CHGNet 0.3.0 (machine-learned potential) predicts that TaMo5 [P2/m] (+1% uniaxial strain along [100]) has a total energy per atom referenced to zero strain of 0.454 meV atom⁻¹ and a uniaxial tensile stress (negative in compression) of 0.896 GPa.

r2SCAN predicts that ordered Ga₀.₂₅Al₀.₇₅N [#115] (+2% biaxial strain in the (100) plane) has a total energy per atom referenced to zero strain of 11.91 meV atom⁻¹ and a mean in-plane stress σ∥ (positive = tensile) of 8.959 GPa.

PBEsol predicts that ordered Mg₀.₅Zn₀.₅Se [#166] (+2% biaxial strain in the (0001) plane, other dimensions held) has a total energy per atom referenced to zero strain of 7.735 meV atom⁻¹ and a mean in-plane stress σ∥ (positive = tensile) of 3.205 GPa.

r2SCAN predicts that Sn₅SSe₃Te [#160] (-0.75% uniaxial strain along [0001]) has a total energy per atom referenced to zero strain of 6.388 meV atom⁻¹ and a uniaxial tensile stress (negative in compression) of 1.204 GPa.

HSE06 gives Mo2Ru3Ni [P-6m2] (+6.75% shear strain between [11-20] and [1-100]) (remark: doubtful) a total energy per atom referenced to zero strain of 22.87 meV atom⁻¹ and a shear stress component of 7.479 GPa.

WC predicts that ZnAl₂O₄ spinel (-2.25% uniaxial strain along [110]) has a total energy per atom referenced to zero strain of 4.170 meV atom⁻¹ and a uniaxial tensile stress (negative in compression) of -6.132 GPa.

PET-OMat-S (machine-learned potential) predicts that zincblende GaN (-1.5% uniaxial strain along [111]) has a total energy per atom referenced to zero strain of 3.005 meV atom⁻¹ and a uniaxial tensile stress (negative in compression) of -5.309 GPa.

LDA predicts that Mg2C3 [C2/m] (+1.2% uniaxial strain along [001]) has a total energy per atom referenced to zero strain of 0.398 meV atom⁻¹ and a uniaxial tensile stress (negative in compression) of 1.001 GPa.

r2SCAN predicts that Ga2AlP3 [I-4m2] (+3% biaxial strain in the (001) plane, other dimensions held) has a total energy per atom referenced to zero strain of 21.12 meV atom⁻¹ and a mean in-plane stress σ∥ (positive = tensile) of 5.365 GPa.

AM05 gives L10 FePt [P4/mmm] (+3% uniaxial strain along [100]) (remark: doubtful) a total energy per atom referenced to zero strain of 11.41 meV atom⁻¹.

r2SCAN gives GaNbO₄ [#12] (+1.5% biaxial strain in the (001) plane) a total energy per atom referenced to zero strain of 5.988 meV atom⁻¹ and a mean in-plane stress σ∥ (positive = tensile) of 5.048 GPa.

r²SCAN+D3(BJ) predicts that TeO3 [R-3c] (-1.6% uniaxial strain along [0001]) has a total energy per atom referenced to zero strain of 2.056 meV atom⁻¹ and a uniaxial tensile stress (negative in compression) of -3.509 GPa.

PBEsol predicts that antifluorite Mg₂C (+0.75% biaxial strain in the (110) plane) has a total energy per atom referenced to zero strain of 1.009 meV atom⁻¹ and a mean in-plane stress σ∥ (positive = tensile) of 1.632 GPa.

LDA gives β-Si₃N₄ [#176] (+1.5% biaxial strain in the (0001) plane, other dimensions held) a total energy per atom referenced to zero strain of 8.562 meV atom⁻¹ and a mean in-plane stress σ∥ (positive = tensile) of 8.690 GPa.

r2SCAN gives 4H-SiC (+1.5% shear strain between [0001] and [1-100]) a total energy per atom referenced to zero strain of 1.248 meV atom⁻¹ and a shear stress component of 2.580 GPa.

r²SCAN+D3(BJ) gives ordered Cd₀.₆Hg₀.₄S [#160] (-2% uniaxial strain along [0001]) a total energy per atom referenced to zero strain of 1.953 meV atom⁻¹ and a uniaxial tensile stress (negative in compression) of -1.214 GPa.

r2SCAN predicts that CsSrH2F [P4/mmm] (+3% biaxial strain in the (001) plane, other dimensions held) has a total energy per atom referenced to zero strain of 6.311 meV atom⁻¹ and a mean in-plane stress σ∥ (positive = tensile) of 1.397 GPa.

rev-vdW-DF2 predicts that ordered Mg₀.₅Hg₀.₅O [#166] (+2.4% uniaxial strain along [0001]) has a total energy per atom referenced to zero strain of 8.781 meV atom⁻¹ and a uniaxial tensile stress (negative in compression) of 8.815 GPa.

vdW-DF2 gives BeHg₄Se₅ [#82] (+2% biaxial strain in the (001) plane, other dimensions held) a total energy per atom referenced to zero strain of 5.563 meV atom⁻¹ and a mean in-plane stress σ∥ (positive = tensile) of 1.432 GPa.

vdW-DF3-opt1 predicts that KMgPCl₆ [#149] (+3.6% biaxial strain in the (10-10) plane, other dimensions held) has a total energy per atom referenced to zero strain of 9.086 meV atom⁻¹ and a mean in-plane stress σ∥ (positive = tensile) of 1.408 GPa.

r2SCAN predicts that Y6WO12 [R-3] (+3% biaxial strain in the (11-20) plane) has a total energy per atom referenced to zero strain of 18.29 meV atom⁻¹ and a mean in-plane stress σ∥ (positive = tensile) of 6.887 GPa.

r²SCAN+rVV10 gives MgCd₂Zn₂O₅ [#160] (-2% biaxial strain in the (10-10) plane) a total energy per atom referenced to zero strain of 5.501 meV atom⁻¹ and a mean in-plane stress σ∥ (positive = tensile) of -3.257 GPa.

HSE06 predicts that CuAl [#221] (+1.6% biaxial strain in the (001) plane) (remark: doubtful) has a total energy per atom referenced to zero strain of 1.125 meV atom⁻¹.

HSE12s predicts that Cd₂SnSiAs₄ [#121] (+3.6% uniaxial strain along [100]) has a total energy per atom referenced to zero strain of 5.609 meV atom⁻¹ and a uniaxial tensile stress (negative in compression) of 1.995 GPa.

GAM gives ordered Si₀.₃Ge₀.₇ [#160] (+2% biaxial strain in the (0001) plane, other dimensions held) a total energy per atom referenced to zero strain of 8.423 meV atom⁻¹ and a mean in-plane stress σ∥ (positive = tensile) of 3.136 GPa.

SevenNet-l3i5+D3(BJ) (machine-learned potential) predicts that LaHfNbO₆ [#163] (+1% biaxial strain in the (0001) plane, other dimensions held) has a total energy per atom referenced to zero strain of 3.470 meV atom⁻¹ and a mean in-plane stress σ∥ (positive = tensile) of 3.803 GPa.

GFN1-xTB (tight binding) predicts that zincblende InP [#216] (+1.6% uniaxial strain along [110]) has a total energy per atom referenced to zero strain of 1.481 meV atom⁻¹ and a uniaxial tensile stress (negative in compression) of 1.132 GPa.

PET-MAD-S 1.6 (machine-learned potential) gives ordered Mg₀.₂Zn₀.₈Se [#119] (-4.5% biaxial strain in the (001) plane, other dimensions held) a total energy per atom referenced to zero strain of 41.38 meV atom⁻¹ and a mean in-plane stress σ∥ (positive = tensile) of -6.938 GPa.

PBEsol predicts that PbGe₂Te₃ [#8] (+2% biaxial strain in the (001) plane) has a total energy per atom referenced to zero strain of 4.136 meV atom⁻¹ and a mean in-plane stress σ∥ (positive = tensile) of 1.129 GPa.

LDA predicts that H₄SnP₂F₂ [#12] (-3% biaxial strain in the (001) plane, other dimensions held) has a total energy per atom referenced to zero strain of 9.279 meV atom⁻¹ and a mean in-plane stress σ∥ (positive = tensile) of -3.772 GPa.

PET-OMat-S (machine-learned potential) gives YScInN₃ [#107] (+0.8% biaxial strain in the (001) plane) a total energy per atom referenced to zero strain of 1.405 meV atom⁻¹ and a mean in-plane stress σ∥ (positive = tensile) of 2.073 GPa.

r2SCAN gives ordered PtS₀.₅Se₀.₅ [#115] (-3% uniaxial strain along [110], other dimensions held) a total energy per atom referenced to zero strain of 7.708 meV atom⁻¹ and a uniaxial tensile stress (negative in compression) of -4.085 GPa.